| Formula | Symmetry | Functional | Remark | ΔEf [eV/atom] |
|---|---|---|---|---|
| hafnium gold zinc carbide (Hf4AuZnC2) | P-6m2, #187 | RPA@r²SCAN | - | -0.64 |
| Y3GeN | Pm-3m, #221 | GGA-PBEsol | - | -1.12 |
| Mn2Ni3Au3 | Pmmm | DFT-LDA | doubtful: it includes the strain energy of another functional's geometry | 0.06 |
| Sr3Bi2 intermetallic | P-3m1, #164 | HSE | doubtful: it includes the strain energy of another functional's geometry | -1.03 |
| TlIF6 | R-3m, #166 | SevenNet-l3i5 (machine-learned potential) | - | -1.70 |
| ZrPd6Bi intermetallic | P4/mmm, #123 | HSE | - | -0.71 |
| Cd2SSe | R-3m, #166 | HSE | - | -0.60 |
| HNiS2 | Pmn21 | r²SCAN+D3(BJ) | - | -0.37 |
| Ti2SSe3 | Pmm2, #25 | rVV10 | - | -1.03 |
| tungsten gallium carbide (W2GaC) | R-3m, #166 | HSE | - | 0.18 |
| Ti4CO2N | P4/mmm, #123 | GGA-PBEsol | - | -2.03 |
| palladium telluride (Pd2Te3) | R-3m, #166 | vdW-DF3-opt1 | - | -0.26 |